Calculated properties

1. HfO2 in Pca21, Ti on Hf's site next to interstitial H, charge 0, spin 1/2, about C1 symmetry, nucleus: Ti with 7 O at 2.08 to 2.34 Å and 1 H at 2.30 Å, part of the defect and with the most spin: HSE06 (remark: the electron may be partly the host's own) net spin on the atom (in its Voronoi cell) 0.906 electrons, net s spin on the atom (in its PAW sphere) 0.005 electrons, net p spin on the atom (in its PAW sphere) 0.007 electrons, net d spin on the atom (in its PAW sphere) 0.879 electrons
2. 4H-silicon carbide in P6₃mc, pair made of the C vacancy and vanadium incorporated on the Si sublattice, 4H polytype, charge +1, spin 1, on the hexagonal site of C and the hexagonal site of Si, about C3v symmetry, nucleus: Si with 4 C at 1.88 to 1.91 Å, 5.23 Å from the atom with the most spin, mean of 6 alike: DD-PBE0 on HSE06 geometries net spin on the atom (in its Voronoi cell) 0.005 electrons